First-principles data

SG4 gives NbRhCo2 in P4/mmm a resistivity times mean free path, ρλ (in the basal plane) of 9.446 10⁻¹⁶ Ω m² and a resistivity times mean free path, ρλ (along c) of 8.708 10⁻¹⁶ Ω m². PET-OMAD-S (machine-learned potential) gives InGaAl2Sb4 in Cm an energy of formation of -0.10 eV/atom. HSE03 gives AgAuBr2Cl2 in P-1 (-4.5% biaxial strain in the (001) plane, other dimensions held) a calculated smallest direct gap of 1.029 eV. DFT-r2SCAN predicts that Cu1 Rh2 Zn1 in I-4m2, tetragonal has an energy of formation of -0.12 eV/atom. rVV10 gives At1 Bi1 S1 in P21/m, monoclinic (+4.5% axial strain along [100] at fixed cross-section) a calculated smallest direct gap of 1.295 eV. vdW-DF-C09 predicts that As1 La1 O1 Ru1 in P4/nmm, tetragonal has a calculated band gap of 0.00 eV. rev-vdW-DF2 gives ordered Hf0.75Ti0.25N in P4/mmm, tetragonal a density of states within about 0.2 eV of the Fermi level of 0.357 states/eV per atom. EAM (force field) predicts that Co9 Ta1 Ti2 in P-3m1, trigonal has a volume of 12.6 Å³/atom. vdW-DF2 gives Sc2O2IBr in C2/m (remark: doubtful) a hole mass (harmonic mean over directions) of 0.915 m_e. DFT-PBEsol predicts that As1 In4 P2 Sb1 in P3m1, trigonal (under an applied pressure of 2 GPa) has a lowest optical phonon at the zone centre (negative if imaginary) of 26.11 cm⁻¹. DFT-r2SCAN gives As2 Ba1 Hf1 O8 in C2/m, monoclinic a lowest optical phonon at the zone centre (negative if imaginary) of 26.82 cm⁻¹, a mean electronic relative permittivity of 3.041 and a long-wavelength refractive index (mean over directions) of 1.744. DFT-r2SCAN gives Hf1 K2 O6 Te1 in Fm-3m, cubic (uniaxial [001] strain of +1.2%) a density of 6.160 g/cm³, a mean distance to the nearest neighbour of 2.124 Å, a shortest distance from O to its first shell of neighbours of 1.925 Å, a longest distance from O to its first shell of neighbours of 2.108 Å and a mean transverse strain of -0.177 %. DFT-r2SCAN gives Be5 Pt1 in F-43m, cubic (biaxially strained by -2.4% in the (001) plane) a density of 7.846 g/cm³, a mean distance to the nearest neighbour of 2.170 Å, a shortest distance from Be to its first shell of neighbours of 2.046 Å, a longest distance from Be to its first shell of neighbours of 2.547 Å and a strain normal to the (001) plane of 0.639 %. AM05 predicts that As2 Cr1 Hf1 in P-3m1, trigonal (remark: doubtful: it includes the strain energy of another functional's geometry) has an energy of formation of -0.54 eV/atom. PET-OMAD-S (machine-learned potential) predicts that L21 ZrPd2In has a volume of 17.4 Å³/atom. PBEsol+D3(BJ) predicts that As2 Mg2 Sr1 in I4/mmm, tetragonal has a shear modulus (Hill average) of 20.08 GPa, a Young's modulus (Hill average) of 53.19 GPa, an elastic constant C11 of 114.8 GPa, an elastic constant C12 of 18.25 GPa, an elastic constant C13 of 27.06 GPa and an elastic constant C33 of 83.49 GPa. DFT-PBEsol gives ordered In0.6Al0.4P in I-4m2, tetragonal (biaxially strained by +1% in the (001) plane) a lowest optical phonon at the zone centre (negative if imaginary) of 56.44 cm⁻¹. DFT-PBEsol gives Mg1 O2 Rb2 in Ibam, orthorhombic (remark: without LO-TO splitting) a top optical phonon of 530 cm-1. DFT-r2SCAN gives Y3Rh2In in P4/mmm a density of states within about 0.2 eV of the Fermi level of 0.442 states/eV per atom, a Drude plasma energy (mean over directions) of 4.090 eV, a Drude plasma energy (in the basal plane) of 4.160 eV, a Drude plasma energy (along c) of 3.947 eV, a resistivity times mean free path, ρλ (mean over directions) of 16.97 10⁻¹⁶ Ω m² and a resistivity times mean free path, ρλ (in the basal plane) of 16.04 10⁻¹⁶ Ω m². DFT-PBEsol gives Al1 Ni2 Sc1 in P63/mmc, hexagonal a density of states within about 0.2 eV of the Fermi level of 0.770 states/eV per atom, a shear modulus (Hill average) of 47.48 GPa, a Young's modulus (Hill average) of 127.1 GPa, an elastic constant C11 of 204.8 GPa, an elastic constant C12 of 110.3 GPa and an elastic constant C13 of 93.29 GPa. DFT-r2SCAN gives Cu2VS4 in P-42m a density of states within about 0.4 eV of the Fermi level of 0.624 states/eV per atom. SCC-DFTB (tight binding) gives fcc Ag (uniaxial [111] strain of -0.8%) a density of states within about 0.2 eV of the Fermi level of 0.337 states/eV per atom, a mean Fermi velocity of 11.69 10⁵ m/s, an energy relative to the unstrained cell of 0.288 meV/atom and a uniaxial stress, positive in tension of -0.651 GPa. HISS gives Al3 Cu1 Ni2 in Cmmm, orthorhombic (under an applied pressure of 20 GPa) a volume of 10.9 Å³/atom. DFT-r2SCAN predicts that Ge-I (under an applied pressure of 2 GPa) has a lattice constant a of 5.625 Å, a density of 5.420 g/cm³, a mean distance to the nearest neighbour of 2.436 Å, a shortest distance from Ge to its first shell of neighbours of 2.436 Å, a longest distance from Ge to its first shell of neighbours of 2.436 Å and a change in volume of -2.599 %. In the lab, Ge (diamond cubic, Fd-3m) at ambient pressure shows a density of 5.36 g/cm³. In the lab, Ge (diamond, Fd-3m) at ambient pressure shows a = 5.658 Å (table headed low temperature).